First-principles data

slab model of the orthorhombic Pca21 Hf₀.₅Zr₀.₅O₂ (001) surface (free-standing, 6 cation layers), polar axis along c, alternating Hf/Zr layers, 1 F⁻ added to the positive face and 1 F substituted for O on the negative face per 1×2 cell (53 Å²) | PBEsol on r²SCAN+rVV10 geometries (remark: not checked against measurements) | vacuum level step across the film (positive-polarization side minus negative-polarization side): 0.36 eV